Computed values

Formula; System; Method; Remark; ⟨d_bond⟩ in cation layer 1 from the P+ face [Å]; ⟨d_bond⟩ in cation layer 2 from the P+ face [Å]; ⟨d_bond⟩ in cation layer 3 from the P+ face [Å]; ⟨d_bond⟩ in cation layer 4 from the P+ face [Å]; ⟨d_bond⟩ in cation layer 5 from the P+ face [Å]
suspended 5-cation-layer-thick membrane cut parallel to the (011) plane of polar orthorhombic HfO2 (Pmn2_1); indexed on a 3.4 × 5.1 × 3.8 Å cell, with 1 × (F⁻ added on the positive face and O replaced by F on the negative face) per 43 Å² cell; r²SCAN+rVV10; "not checked against measurements; it may have no barrier to the lower form; only metastable"; 2.121; 2.117; 2.126; 2.130; 2.117